Computed values

## amorphous SiO2 with 4.1×10¹⁴ OH/cm², reaction O-[C8H11O2Si]* + HfCp(NMe2)3 → O-Hf(C5H5)(NMe2)2* + [C8H11O2Si]NMe2 (HfCp(NMe2)3 = (cyclopentadienyl)tris(dimethylamido)hafnium) at a full inhibitor layer of trimethoxy(phenyl)silane (bound by SiPh(OMe)3 + H* → SiC8H11O2* + CH4O; 2.1 per nm²), simulation cell cross-section 1.45 nm²
rev-vdW-DF2//r2SCAN+rVV10 results
remark: not checked against measurements; one patch of a glass that a learned potential made; the slab has a lower form
ΔE_TS (vs. separated reactants): 1.87 eV
ΔE‡ (from the adsorbed state): 2.55 eV
reaction energy to the adsorbed products, relative to the separated reactants: 1.15 eV
reaction energy from the separated reactants to the separated products: -0.13 eV

## amorphous InGaZnO4 with 6.9 OH per nm², reaction O-H* + Ru(EtCp)2 → O-Ru(EtCp)* + EtCpH (Ru(EtCp)2 = bis(ethylcyclopentadienyl)ruthenium), 1.16 nm² cell
optB88-vdW//r2SCAN+rVV10 results
remark: r2SCAN+rVV10 missed its lab check on barriers; one patch of a glass that a learned potential made; the slab has a lower form
ΔE_TS (vs. separated reactants): 0.32 eV

## bare amorphous HfO2, reaction MoCl5 → MoCl4* + Cl* at a full inhibitor layer of butanethiol (bound by BuSH → C4H9S* + H*; 0.8 per nm²), 1.19 nm² cell
HSE06-D3(BJ)//r2SCAN+rVV10 results
remark: not checked against measurements; from a constrained structure, not a true saddle; its electronic state is in doubt; one patch of a glass that a learned potential made
ΔE_TS (vs. separated reactants): -2.67 eV
ΔE‡ (from the adsorbed state): 0.27 eV

## clean ruthenium (0001) surface, reaction [CH3S]* + Ru(tmm)(CO)3 → [CH3S]Ru(tmm)(CO)2* + CO (Ru(tmm)(CO)3 = tricarbonyl(trimethylenemethane)ruthenium) at a full inhibitor layer of methanethiol (bound by MeSH → CH3S* + ½ H2; 6.3 per nm²), simulation cell cross-section 1.57 nm²
r2SCAN+rVV10 results
remark: not checked against measurements; an unconfirmed saddle
ΔE_TS (vs. separated reactants): 1.40 eV
ΔE‡ (from the adsorbed state): 1.96 eV

## amorphous Si3N4 with surface densities of 4.3 NH2 and 4.3 NH per nm², reaction N-H* + MoO2Cl2 → N-MoO2Cl* + HCl at a full inhibitor layer of butyltrihydroxysilane (bound by Si(nBu)(OH)3 + NH2* → SiC4H11O3* + NH3; 3.4 per nm²), simulation cell cross-section 1.16 nm²
optB88-vdW//r2SCAN+rVV10 results
remark: not checked against measurements; an unconfirmed saddle; its edge-sharing tetrahedra may be unusually reactive; one patch of a glass that a learned potential made; the slab has a lower form
ΔE_TS (vs. separated reactants): 1.68 eV
ΔE‡ (from the adsorbed state): 2.27 eV

## amorphous TiO2 with 4.1 OH per nm², reaction MoCl5 → MoCl4* + Cl* at a full inhibitor layer of (dimethylamino)trimethylsilane (bound by SiMe3(NMe2) + H* → SiC3H9* + C2H7N; 3.4 per nm²), less one molecule per cell,, 1.46 nm² cell
optB88-vdW//r2SCAN+rVV10 results
remark: not checked against measurements; from a constrained structure, not a true saddle; one patch of a glass that a learned potential made
ΔE_TS (vs. separated reactants): -0.83 eV
ΔE‡ (from the adsorbed state): 0.21 eV
transition-state energy difference between the inhibited and uninhibited surfaces (inhibited − uninhibited, each at its best site): 0.47 eV

## clean molybdenum (110) surface, reaction Mo(CO)6 → Mo(CO)5* + CO* at a full inhibitor layer of 1,3-dimethylimidazol-2-ylidene (bound by IMe → C5H7N2* + ½ H2; 2.6 per nm²), simulation cell cross-section 1.54 nm²
optB88-vdW//r2SCAN+rVV10 results
remark: not checked against measurements; an unconfirmed saddle; the inhibitors move aside, over an unknown barrier
ΔE_TS (vs. separated reactants): 0.91 eV
ΔE‡ (from the adsorbed state): 1.59 eV
transition-state energy difference between the inhibited and uninhibited surfaces (inhibited − uninhibited, each at its best site): 5.22 eV

## clean tungsten (110) surface, reaction Hf(MeCp)2Me(OMe) → C14H19HfO* + H* (by C-H scission; Hf(MeCp)2Me(OMe) = methoxo(methyl)bis(methylcyclopentadienyl)hafnium) at a full inhibitor layer of 3-hexyne (bound by hexyne → C6H9* + ½ H2; 3.4 per nm²), simulation cell cross-section 1.48 nm²
rev-vdW-DF2//r2SCAN+rVV10 results
remark: not checked against measurements
ΔE_TS (vs. separated reactants): 1.43 eV
ΔE‡ (from the adsorbed state): 2.06 eV
transition-state energy difference between the inhibited and uninhibited surfaces (inhibited − uninhibited, each at its best site): 3.82 eV

## TiN(100) (clean surface), reaction [C2H6N]* + Ru(dmbd)(CO)3 → [C2H6N]Ru(dmbd)(CO)2* + CO (Ru(dmbd)(CO)3 = tricarbonyl(2,3-dimethylbutadiene)ruthenium) at a full inhibitor layer of bis(dimethylamino)dimethylsilane (bound by SiMe2(NMe2)2 → SiC4H12N* + C2H6N*; 1.1 per nm²), less one molecule per cell,, simulation cell cross-section 1.78 nm²
optB88-vdW//r2SCAN+rVV10 results
remark: not checked against measurements; a lower path may exist; from a constrained structure, not a true saddle
ΔE_TS (vs. separated reactants): 1.37 eV
ΔE‡ (from the adsorbed state): 2.87 eV

## amorphous Al2O3 with 7.2 OH per nm², reaction O-H* + Hf(NMe2)4 → O-Hf(NMe2)3* + HNMe2 (Hf(NMe2)4 = tetrakis(dimethylamido)hafnium) at a full inhibitor layer of butylphosphonic acid (bound by BuPO3H2 + OH* → PC4H10O3* + H2O; 5.4 per nm²), less one molecule per cell,, 1.11 nm² cell
HSE06-D3(BJ)//r2SCAN+rVV10 results
remark: not checked against measurements; from a constrained structure, not a true saddle; one patch of a glass that a learned potential made; the reference layer relaxed to a lower form; the slab has a lower form
ΔE_TS (vs. separated reactants): 5.13 eV
ΔE‡ (from the adsorbed state): 6.00 eV